tetragonal Co3Ir in P4/mmm was studied in LDA (remark: doubtful: it includes the strain energy of another functional's geometry), where its energy of formation equals 0.09 eV per atom.

Sc2Ge2Te5 in P-3m1 was studied in r2SCAN (remark: doubtful: it includes the strain energy of another functional's geometry), where its energy of formation equals -0.76 eV per atom.

Cr2Ni3Zn in P4/mmm was studied in vdW-DF2 (remark: doubtful: it includes the strain energy of another functional's geometry), where its energy of formation equals 0.06 eV per atom.

Li2AgPd in Fm-3m was studied in r2SCAN, where its energy of formation equals -0.29 eV per atom.

antiperovskite MgCCo3 in Pm-3m (ferromagnetic order) was studied in r2SCAN (remark: doubtful: it includes the strain energy of another functional's geometry), where its energy of formation equals 0.04 eV per atom.

cubic PdSe2 (relaxed from the pyrite structure) was studied in r²SCAN+rVV10, where its energy of formation equals -0.30 eV per atom.

monoclinic Hf2ZrGeO8 in P2 was studied in r2SCAN, where its energy of formation equals -3.29 eV per atom.

Within PBEsol, LiMnSnO4 in Pmc21 (spins ferromagnetic) is found to have an energy of formation of -1.79 eV per atom.

Within PBE, cubic AuCu2In in F-43m is found to have an energy of formation of -0.01 eV per atom.

Within r2SCAN, rhombohedral Pd3TeO6 in R3 is found to have an energy of formation of -0.44 eV per atom.

Within PBE, Sr2TiNbO6 in P4/mmm is found to have an energy of formation of -3.00 eV per atom.

monoclinic Mg4SSe2Te in Pm was studied in PBE+rVV10L (remark: doubtful: it includes the strain energy of another functional's geometry), where its energy of formation equals -1.17 eV per atom.

Within MACE-MPA-0 (machine-learned potential), monoclinic Sn3Se2 in P21/m (remark: doubtful: it relaxed to a cell whose proportions differ from the given one's by over 8%) is found to have an energy of formation of -0.21 eV per atom.

pyrochlore Sn2Ta2O7 was studied in PBE, where its energy of formation equals -2.23 eV per atom.

Within PET-OMat-S (machine-learned potential), orthorhombic ZrCoGe2 in Pmc21 is found to have an energy of formation of -0.30 eV per atom.

trigonal Hg3SSeTe in P3m1 was studied in RPBE, where its energy of formation equals -0.07 eV per atom.

Within PBEsol, tetragonal Sr2RhO2S2 in I4/mmm is found to have an energy of formation of -1.64 eV per atom.

Within PET-OMat-S (machine-learned potential), monoclinic In5Al3N8 in C2/m (ordered C2/m structure with 50% unlike-atom pairs) is found to have an energy of formation of -0.17 eV per atom.

tetragonal FeYAsS in P4/nmm (ferromagnetic order) was studied in SCAN (remark: doubtful: it includes the strain energy of another functional's geometry), where its energy of formation equals -1.06 eV per atom.

PbSnSe2 in R3m was studied in rev-vdW-DF2, where its energy of formation equals -0.35 eV per atom.

tetragonal Cs2KNiF5 in P4/mbm was studied in PBE+U, where its energy of formation equals -2.56 eV per atom.

trigonal Ta2NbSi3C6 in P3m1 was studied in PET-OMAD-S (machine-learned potential), where its energy of formation equals 0.04 eV per atom.

Within PBE+D3(BJ), monoclinic ScTaBi2Cl2 in P2/m is found to have an energy of formation of -0.61 eV per atom.

Within LAK, orthorhombic Hf2ZrTiO8 in Cmmm (remark: doubtful: it includes the strain energy of another functional's geometry) is found to have an energy of formation of -3.75 eV per atom.